Simulation summary

Within DLPNO-CCSD(T)/CBS//B3LYP-D4 plus ωB97M-V/SMD solvation, the aqueous reaction H2O + Si(OH)3(SiF3) → SiH(OH)3 + SiF3(OH) (undissociated molecules at 1 mol/L in pure water, no explicit solvent) (remark: checked against only a few measurements) is found to have a Gibbs free energy of reaction at 25 °C of -136.4 kJ/mol.
Within DLPNO-CCSD(T)/CBS//B3LYP-D4 plus ωB97M-V/SMD solvation, the process NH₂OH + SiH(GeH₃)₃ → SiH(GeH₃)₂(ONH₂) + GeH₄ in the aqueous phase (1 M undissociated species in pure water, implicit solvent only) (remark: checked against only a few measurements) is found to have a Gibbs free energy of reaction at 25 °C of -38.1 kJ/mol.
Within LC-ωPBE-D3(BJ)/SMD//B3LYP-D4, HCl + In(OH)₂(OInCl₂(H₂O))(H₂O) → InCl₃(H₂O) + In(OH)₃(H₂O) in aqueous solution (1 M undissociated species in pure water, implicit solvent only) (remark: checked against only a few measurements) is found to have a Gibbs free energy of reaction at 25 °C of -33.4 kJ/mol.
Within LC-ωPBE-D3(BJ)/SMD//B3LYP-D4, the process H₃PO₄ + Si(OH)₃(OGeF₃) → P(O)(OH)₂(OGeF₃) + Si(OH)₄ in the aqueous phase (1 M undissociated species in pure water, implicit solvent only) (remark: checked against only a few measurements) is found to have a Gibbs free energy of reaction at 25 °C of 17.0 kJ/mol.
Within LC-ωPBE-D3(BJ)/SMD//B3LYP-D4, the process S(O)₂(OH)(OOH) + Ge(GeH₃)₄ → H₂SO₄ + Ge(GeH₃)₃(OGeH₃) in the aqueous phase (1 M undissociated species in pure water, implicit solvent only) (remark: checked against only a few measurements) is found to have a Gibbs free energy of reaction at 25 °C of -351.3 kJ/mol.
Within PBE0-D3(BJ)/SMD//B3LYP-D4, the process HF + Ge(OH)(SiH₃)₃ → H₂O + GeF(SiH₃)₃ in the aqueous phase (1 M undissociated species in pure water, implicit solvent only) (remark: checked against only a few measurements; the continuum hydrates HF too weakly) is found to have a Gibbs free energy of reaction at 25 °C of -28.8 kJ/mol.
the process NH₂OH + SiH(SiH₃)₂(OSiH₃) → Si(ONH₂)(SiH₃)₂(OSiH₃) + H₂ in the aqueous phase (1 M undissociated species in pure water, implicit solvent only) was studied in ωB97M-V/C-PCM//B3LYP-D4 (remark: checked against only a few measurements), where its Gibbs free energy of reaction at 25 °C equals -70.9 kJ/mol.
Within PBE0-D3(BJ)/SMD//B3LYP-D4, the process HF + SiF₂(OH)(GeH₃) → SiF₃(OH) + GeH₄ in the aqueous phase (1 M undissociated species in pure water, implicit solvent only) (remark: checked against only a few measurements; the continuum hydrates HF too weakly) is found to have a Gibbs free energy of reaction at 25 °C of -114.1 kJ/mol.
Within DLPNO-CCSD(T)/CBS//B3LYP-D4 plus ωB97M-V/SMD solvation, the process H₂O₂ + GeH(GeH₃)(SiH₃)₂ → H₂O + Ge(OH)(GeH₃)(SiH₃)₂ in the aqueous phase (1 M undissociated species in pure water, implicit solvent only) (remark: checked against only a few measurements) is found to have a Gibbs free energy of reaction at 25 °C of -352.8 kJ/mol.
the process NH₂OH + SiF(OH)₂(CH₂SiH₃) → SiH₃(CH₃) + SiF(OH)₂(ONH₂) in the aqueous phase (1 M undissociated species in pure water, implicit solvent only) was studied in DLPNO-CCSD(T)/CBS//B3LYP-D4 plus ωB97M-V/SMD solvation (remark: checked against only a few measurements), where its Gibbs free energy of reaction at 25 °C equals -78.0 kJ/mol.
Within ωB97M-V/SMD//B3LYP-D4, the aqueous reaction CH₃C(O)OOH + SiF₃(Si(GeH₃)₂(SiH₃)) → CH₃COOH + SiF₃(OSi(GeH₃)₂(SiH₃)) (1 M undissociated species in pure water, implicit solvent only) (remark: checked against only a few measurements) is found to have a Gibbs free energy of reaction at 25 °C of -503.0 kJ/mol and a ΔE_elec of reaction of -508.2 kJ/mol.
the aqueous reaction H2O2 + H16GeO2Si9 (SMILES O[Si]1(O)[SiH]2[SiH2][SiH]3[SiH2][SiH]([SiH2]2)[SiH2][GeH]1[SiH2]3) → H2O + H16GeO3Si9 (SMILES O[Si]1(O)[O][GeH]2[SiH2][SiH]3[SiH2][SiH]([SiH2][SiH]1[SiH2]3)[SiH2]2) (1 M undissociated species in pure water, implicit solvent only) was studied in ωB97M-V/C-PCM//B3LYP-D4 (remark: checked against only a few measurements), where its Gibbs free energy of reaction at 25 °C equals -444.9 kJ/mol.
Within r2SCAN-D4/SMD//B3LYP-D4, the process HOCl + SiH₂(OH)(SbH₂) → HCl + SiH₂(OH)(OSbH₂) in the aqueous phase (1 M undissociated species in pure water, implicit solvent only) (remark: checked against only a few measurements) is found to have a Gibbs free energy of reaction at 25 °C of -332.7 kJ/mol.
the aqueous reaction SiH2(NH2)2 + H2O → SiH(OH)(NH2)2 + H2 (undissociated molecules at 1 mol/L in pure water, no explicit solvent) was studied in LC-ωPBE-D3(BJ)/SMD//B3LYP-D4 (remark: checked against only a few measurements), where its Gibbs free energy of reaction at 25 °C equals -84.9 kJ/mol.
the aqueous reaction CH3C(O)OOH + Si(OH)3(Ge(GeH3)3) → CH3COOH + Si(OH)3(OGe(GeH3)3) (undissociated molecules at 1 mol/L in pure water, no explicit solvent) was studied in PBE0-D3(BJ)/SMD//B3LYP-D4 (remark: checked against only a few measurements), where its Gibbs free energy of reaction at 25 °C equals -431.0 kJ/mol.
Within ωB97M-V/C-PCM//B3LYP-D4, the process SiF(OH)₂(CH₃) + H₂O₂ → SiF(OH)₂(OCH₃) + H₂O in the aqueous phase (1 M undissociated species in pure water, implicit solvent only) (remark: checked against only a few measurements) is found to have a Gibbs free energy of reaction at 25 °C of -322.8 kJ/mol.